First-principles data

With AM05, we obtain for tetragonal Al2 Co1 Fe1 Mn2 Ni2 (P-4m2, tetragonal) (in the unit cell of Mn₂FeIr₂CoAl₂) a total magnetic moment per atom of 1.13 μB per atom.
Calculations on trigonal C1 Hf6 N2 (P-31m, trigonal) (ε_biax = -0.5% in the (10-10) plane) with SevenNet-0 (machine-learned potential) yield a strain energy Es of 0.713 meV atom⁻¹ and a mean in-plane stress (negative in compression) of -1.446 GPa.
With hybrid DFT (HSE06), we obtain for rhombohedral Ag3 Ca4 Rh1 (R-3m, rhombohedral) a mean atomic volume of 24.4 A^3/atom.
Calculations on rhombohedral Hg2 Mg2 S3 Se1 (R3m, rhombohedral) with mBJ yield a me* of 0.22 m0.
With SevenNet-l3i5 (machine-learned potential), we obtain for PbGeAs2O8 (C2/m) (remark: without LO-TO splitting) a top zone-centre optical mode of 872 1/cm.
With DFT (PBEsol), we obtain for rhombohedral Co1 Cu2 Ga1 Sc4 (R-3m, rhombohedral) a formation enthalpy of -0.41 eV/atom.
With r2SCANh, we obtain for monoclinic Cr1 Fe1 O6 Sr4 (C2/m, monoclinic) a largest single-site spin moment (m_max) of 3.545 μ_B.
With N12, we obtain for BaSrTl4Se4 (P2/m) (on the lattice of BaSrTl4S4) a calculated Eg of 1.28 eV.
With hybrid DFT (HSE06), we obtain for BaCr2O5 (Pmmn) (+4.5% uniaxial strain along [001]) a calculated Eg of 2.81 eV.
Calculations on Fe4RhPd2Ni (P4/mmm) with DFT (r2SCAN) yield a density of states N(E) averaged over approximately EF ± 0.2 eV of 0.657 states/eV per atom, a spin polarization ratio near the Fermi energy of -55.89 % and a largest single-site spin moment (m_max) of 3.090 μ_B.
Calculations on Al3Ga3P2As4 (P3m1) with DFT (r2SCAN) yield a mean atomic volume of 22.0 A^3/atom.
Calculations on rhombohedral Ba3 Pd8 Pt1 (R-3m, rhombohedral) (in the unit cell of Ca₃PtPd₈) with hybrid DFT (HSE06) yield a density of states N(E) averaged over approximately EF ± 0.4 eV of 0.460 states/eV per atom.